Calculated properties

According to HISS, In₂Pd₄Zr₃ [P-3m1] has an electronic density of states near the Fermi level (within about 0.2 eV) of 0.346 states/eV per atom. According to optPBE-vdW, TaMoAsBi [Imm2] has an electronic density of states near the Fermi level (within about 0.2 eV) of 0.771 states/eV per atom and a mean carrier speed at the Fermi energy of 3.442 10⁵ m/s. At the GGA-PBEsol level, Ni₂Mo₂W [I4mm] (under uniaxial strain of -1.6% in the [001] direction) shows an electronic density of states near the Fermi level (within about 0.2 eV) of 0.354 states/eV per atom, an E(ε) − E(0) of 4.534 meV/atom and a σ_uniaxial (tensile > 0) of -6.757 GPa. At the rev-vdW-DF2 level, VTi₂S₄Te₂ [P3m1] shows an electronic density of states near the Fermi level (within about 0.2 eV) of 0.699 states/eV per atom, a spin polarization near the Fermi level of 5.95 % and a largest local spin magnetic moment μ_spin of 0.816 μB. According to optB88-vdW, W₂NbS₃Te₃ [Cm] ((100)-plane biaxial strain: +2.4%, cell clamped out of plane) has an electronic density of states near the Fermi level (within about 0.2 eV) of 0.354 states/eV per atom. At the GGA-PBEsol level, CrCsS₂ [Immm] shows an electronic density of states near the Fermi level (within about 0.2 eV) of 0.832 states/eV per atom, a spin polarization near the Fermi level of 55.72 % and a largest local spin magnetic moment μ_spin of 0.350 μB. According to r²SCAN, FeS [P6₃/mmc] (at the lattice parameters of VS) has an electronic density of states near the Fermi level (within about 0.2 eV) of 0.814 states/eV per atom, a mean carrier speed at the Fermi energy of 3.085 10⁵ m/s, a spin polarization near the Fermi level of -20.45 % and a largest local spin magnetic moment μ_spin of 3.182 μB. Measurements on unstrained FeS (NiAs type, P63/mmc) find an ordered moment of 4 μB (for Fe). At the SCAN+rVV10 level, Cu₃MoTi₄ [P4/mmm] (under uniaxial strain of -2.4% in the [100] direction) shows an electronic density of states near the Fermi level (within about 0.2 eV) of 0.799 states/eV per atom, a spin polarization near the Fermi level of 4.37 % and a largest local spin magnetic moment μ_spin of 0.726 μB. According to r²SCAN, ordered WSi₁.₅Ge₀.₅ [Amm2] (under uniaxial strain of -2.4% in the [100] direction) has an electronic density of states near the Fermi level (within about 0.2 eV) of 0.087 states/eV per atom, an E(ε) − E(0) of 12.18 meV/atom and a σ_uniaxial (tensile > 0) of -11.77 GPa. At the r²SCAN level, AgIr [Pm-3m] shows an electronic density of states near the Fermi level (within about 0.2 eV) of 1.737 states/eV per atom and a mean carrier speed at the Fermi energy of 3.459 10⁵ m/s. According to WC, MoPd4 [I4/m] (+3% biaxial strain in the (001) plane) has an electronic density of states near the Fermi level (within about 0.2 eV) of 0.806 states/eV per atom. At the HSE level, Ga₂ZnIr₂Co₂Ru [P4mm] shows an electronic density of states near the Fermi level (within about 0.2 eV) of 0.370 states/eV per atom, a spin polarization near the Fermi level of -10.25 % and a largest local spin magnetic moment μ_spin of 1.800 μB. At the r²SCAN level, Ru₃CoW [Cm] (under uniaxial strain of +0.5% in the [001] direction) shows an electronic density of states near the Fermi level (within about 0.2 eV) of 0.939 states/eV per atom, an E(ε) − E(0) of 0.298 meV/atom and a σ_uniaxial (tensile > 0) of 1.541 GPa. At the vdW-DF-cx level, Sn₂In₃Pd₄ [C2/m] shows an electronic density of states near the Fermi level (within about 0.2 eV) of 0.372 states/eV per atom. At the WC level, AuRh₃ [Pm-3m] (at the lattice parameters of Pt₃Au) shows an electronic density of states near the Fermi level (within about 0.2 eV) of 2.217 states/eV per atom and a mean carrier speed at the Fermi energy of 2.597 10⁵ m/s. According to TM, AgZrHfMg [P4mm] has an electronic density of states near the Fermi level (within about 0.2 eV) of 0.468 states/eV per atom and a mean carrier speed at the Fermi energy of 4.464 10⁵ m/s. According to r²SCAN, Al₂ScP₆ [P6/mmm] has an electronic density of states near the Fermi level (within about 0.2 eV) of 0.357 states/eV per atom. According to HSE, AlNb₂Ti [P4₂/mmc] has an electronic density of states near the Fermi level (within about 0.2 eV) of 0.895 states/eV per atom. According to r2SCAN-L, Mo₅NbW₄ [P4/mmm] (at the lattice parameters of Ta₄NbMo₅) (remark: doubtful) has an electronic density of states near the Fermi level (within about 0.2 eV) of 0.599 states/eV per atom. According to GGA-PBEsol, Cr3Si-type Nb₃Sb has an electronic density of states near the Fermi level (within about 0.2 eV) of 0.577 states/eV per atom. At the LDA (VWN) level, AlNbF₃ [Pm-3m] shows an electronic density of states near the Fermi level (within about 0.2 eV) of 1.257 states/eV per atom. At the r²SCAN level, Cr₂Sc₂CSi₂ [C2/m] (under uniaxial strain of +1% in the [001] direction) shows an electronic density of states near the Fermi level (within about 0.2 eV) of 0.345 states/eV per atom, an E(ε) − E(0) of 0.732 meV/atom and a σ_uniaxial (tensile > 0) of 1.657 GPa. At the GGA-PBEsol level, Cr₂Mo₂C₃ [C2/m] (under uniaxial strain of -0.75% in the [010] direction) shows an electronic density of states near the Fermi level (within about 0.2 eV) of 0.644 states/eV per atom, an E(ε) − E(0) of 0.660 meV/atom and a σ_uniaxial (tensile > 0) of -2.750 GPa. At the r²SCAN level, La4CoBiSb [Amm2] (+3% uniaxial strain along [100], other dimensions held) shows an electronic density of states near the Fermi level (within about 0.2 eV) of 0.667 states/eV per atom, an E(ε) − E(0) of 8.811 meV/atom and a σ_uniaxial (tensile > 0) of 2.930 GPa. At the HSE level, NbTiAs [P4/nmm] (at the lattice parameters of TiNbSb) shows an electronic density of states near the Fermi level (within about 0.2 eV) of 0.440 states/eV per atom. At the HSE level, Cu₃Pt [Pm-3m] (ε_biax = -2% in the (110) plane) shows an electronic density of states near the Fermi level (within about 0.2 eV) of 0.256 states/eV per atom, an E(ε) − E(0) of 9.275 meV/atom and an avg. in-plane stress (+ = tension) of -5.822 GPa. According to GGA-PBEsol, TaNb4P5 [R-3m] (at 6 GPa) has an electronic density of states near the Fermi level (within about 0.2 eV) of 0.692 states/eV per atom. At the GGA-PBEsol level, InAgAuPd [F-43m] shows an electronic density of states near the Fermi level (within about 0.2 eV) of 0.322 states/eV per atom and a mean carrier speed at the Fermi energy of 11.57 10⁵ m/s. According to TM, Zr3S3Se2Te [P3m1] (+1.6% biaxial strain in the (0001) plane) has an electronic density of states near the Fermi level (within about 0.2 eV) of 0.223 states/eV per atom. At the LAK level, Co₃CeB₂ [P6/mmm] ((0001)-plane biaxial strain: +3%, cell clamped out of plane) shows an electronic density of states near the Fermi level (within about 0.2 eV) of 0.539 states/eV per atom. According to r2SCAN+SOC, Sc5Ag4Zn [P4/mmm] has an electronic density of states near the Fermi level (within about 0.2 eV) of 0.744 states/eV per atom. At the r2SCAN+SOC level, La2CrCu3P4 [P-4m2] shows an electronic density of states near the Fermi level (within about 0.2 eV) of 0.287 states/eV per atom, a largest local spin magnetic moment μ_spin of 3.703 μB and a maximum on-site orbital magnetic moment (absolute value) of 0.011 μB.